DFT results

ordered GaSe0.375S0.625 (P1), As_Se (site 1 of 3), 1 out of 6 by MS0 (remark: doubtful: it includes the strain energy of another functional's geometry) => substitution energy E_sub 1.94 eV
Mg6Pt5Au (P2/m), Sn_Mg (next to 2 Au, 4 Mg and 6 Pt), 1 out of 12 by HSE => substitution energy E_sub 0.97 eV
MoN (P3m1), Sc_Mo, 1 out of 18 by PET-MAD-S 1.6 (machine-learned potential) => substitution energy E_sub -3.56 eV
MgSc4In3 (Pmma), Ta_Sc (site 2 of 2), 1 out of 16 by HSE => substitution energy E_sub 1.84 eV
La2AsSe (P4/mmm), S_Se, 1 out of 8 by HSE (remark: doubtful: it includes the strain energy of another functional's geometry) => substitution energy E_sub -0.21 eV
YSb4Te7 (P-3m1), Si_Sb (6-fold site), 1 out of 12 by rVV10 (remark: doubtful) => substitution energy E_sub 0.43 eV
cubic BaFeO3, Sb_Fe, 1 out of 7 by r²SCAN+rVV10 (remark: doubtful: it includes the strain energy of another functional's geometry) => substitution energy E_sub -1.34 eV
In4N3As (Pmm2), Si_In (next to 2 N), 1 out of 16 by GGA-PBEsol => substitution energy E_sub -0.84 eV
Pd20Te7 (R-3), S_Te (12-fold site), 1 out of 14 by MACE-MPA-0 (machine-learned potential) => substitution energy E_sub 1.14 eV
Co2AlSi2 (P-3m1), As_Al, 1 out of 6 by GGA-PBEsol => substitution energy E_sub 1.22 eV
A15 Nb3Ge (Pm-3n), Ta substituting for Nb, 1 in 24 by HSE (remark: doubtful: the cells may differ in a second way, such as a distortion that only some of them made, so their differences needn't come from the stated change) => substitution energy E_sub -0.02 eV
Pd4In3 (R-3), Pb_In, 1 out of 12 by r²SCAN (remark: doubtful) => substitution energy E_sub 0.88 eV
ordered BaIn3.5Al0.5 (C222), Pb_In (site 1 of 5), 1 out of 21 by GGA-PBEsol => substitution energy E_sub 0.28 eV
RhIn5 (Pmma), Pb substituting for In (site 2 of 4), 1 in 20 by MS-B86bl (remark: doubtful: it includes the strain energy of another functional's geometry) => substitution energy E_sub 0.12 eV
Co2WSi3 (P-4m2), Nb substituting for W, 1 in 4 by WC (remark: doubtful: it includes the strain energy of another functional's geometry) => substitution energy E_sub -0.63 eV
In5Ga3PAs7 (Pmm2), Si substituting for Ga (next to 3 As and 1 P), 1 in 6 by r²SCAN (remark: doubtful) => substitution energy E_sub 1.39 eV